DFT results

[r2SCAN ΔSCF on r2SCAN+rVV10 geometries] bare MgO(100), surface Mg atom (bonded to 5 O, and to S of the adsorbate; 0.1 Å above the adsorbate-free surface's top heavy atom) beside reacted H2S (split into SH (on Mg) and H (on O)), coverage 0.71 per nm² (remark: its lab check passed, but had no case like this; its calibration, in a metal, may not carry over; other products may be lower): core-level Mg 2p3/2 binding energy (from the vacuum level of the adsorbate-free surface, calibrated to one measured line) = 53.69 eV